First-principles data

At the DFT-HSE06 level, Cu2SiSe3 in P1, triclinic shows a total magnetic moment per atom of 0.00 μB/atom.